First-principles data

Task: estimate the HSE06 result for trigonal PuCaKCl6 [P-31c, trigonal].
Answer: calculated band gap 3.7 eV

Task: estimate the r²SCAN+rVV10 result for CdRuCl6 [C2/m].
Answer: magnetic moment 0.0 μ_B/atom

Q: What does r2SCAN give for monoclinic HfCrNa2S4 [P2/m, monoclinic]?
A: The largest sphere-integrated spin magnetisation is 3.39 μB.

Task: estimate the r2SCAN result for CrThSe3 [Pnma].
Answer: formation energy from the elements -1.5 eV/atom

Q: What does r2SCAN give for Cu2NiAl [Pmmn]?
A: The distance between the nearest nickel and aluminum atoms is 2.49 angstrom and the minimum Cu–Cu interatomic distance is 2.50 angstrom.

Task: estimate the r2SCAN result for monoclinic ordered Ti2Te2.5S0.5 [C2/m, monoclinic].
Answer: average interband ε₂ between 800 and 2500 nm 24

Q: What does r2SCAN give for tetragonal AlZn15Ag4 [P4/mmm, tetragonal]?
A: The lightness (L*) is 94, the a* value is 0.00, the colour coordinate b* is 5 and the C* is 5.

Task: estimate the r²SCAN+rVV10 result for monoclinic C2HCsN8 [Pc, monoclinic].
Answer: distance between the nearest nitrogen and hydrogen atoms 1.08 angstrom, minimum N–N interatomic distance 1.30 angstrom, distance between the nearest carbon and nitrogen atoms 1.33 angstrom and distance between the nearest cesium and nitrogen atoms 3.19 angstrom

Q: What does r2SCAN give for orthorhombic InAg5Mg2 [Pbam, orthorhombic]?
A: The V_zz(Mg) is -0.19 ×10²¹ V/m², the Mg quadrupolar asymmetry parameter η_Q is 0.19, the Mg quadrupolar coupling magnitude is 0.896 MHz, the maximum magnesium nuclear quadrupole resonance (NQR) frequency is 0.267 MHz, the V_zz(In) is 2.86 ×10²¹ V/m² and the In quadrupolar asymmetry parameter η_Q is 0.08.

Task: estimate the r2SCAN result for tetragonal Ga2TiSc [P4/mmm, tetragonal].
Answer: average net Bader charge per Sc atom 1.33 e, average net Bader charge per Ti atom 0.91 e and average net Bader charge per Ga atom -1.12 e

Q: What does r2SCAN give for YPd2Au4 [I4/mmm]?
A: The ε_2^inter(0.5 eV) is 50, the ε_2^inter(0.75 eV) is 60, the ε_2^inter(1 eV) is 55, the ε_2^inter(1.25 eV) is 37, the ε_2^inter(1.5 eV) is 25 and the ε_2^inter(2 eV) is 13.

Task: estimate the r²SCAN+rVV10 result for triclinic CoPm6Br10 [P-1, triclinic].
Answer: distance between the nearest promethium and cobalt atoms 2.59 angstrom and distance between the nearest promethium and bromine atoms 2.85 angstrom

Task: estimate the r2SCAN result for MgTi2CoIr2Al2 [P-4m2].
Answer: normalized volume derivative of the magnetic moment, (V/M)(dM/dV) 1.22 and bulk modulus (K) 176 GPa

Q: What does r2SCAN give for Sc2MgCu3 [P-3m1] (remark: metallic, and in good metals electrons carry most of the heat)?
A: The Pugh's ratio B/G is 2.08, the longitudinal speed of sound is 5.33 km/s, the sound velocity v_T (shear mode) is 2.88 km/s, the mean sound velocity v_m is 3.22 km/s, the T_Debye is 378 K and the minimum lattice thermal conductivity is 0.96 W m⁻¹ K⁻¹.

Q: What does r²SCAN + spin-orbit coupling give for Li4Ca3Ge2N6 [C2/m]?
A: The SOC-induced valence-band spin splitting is 0.00 meV, the valence-band spin-splitting constant is 0.00 eV Å, the spin-orbit-induced spin splitting in the conduction band is 0.00 meV and the spin-splitting coefficient α_CB is 0.00 eV Å.

Task: estimate the r²SCAN+U result for cubic Sc4Mn3LaO12 [Im-3, cubic].
Answer: Pugh's ratio B/G 1.97, longitudinal speed of sound 8.04 km/s, sound velocity v_T (shear mode) 4.43 km/s, mean sound velocity v_m 4.93 km/s, T_Debye 651 K and minimum lattice thermal conductivity 1.8 W m⁻¹ K⁻¹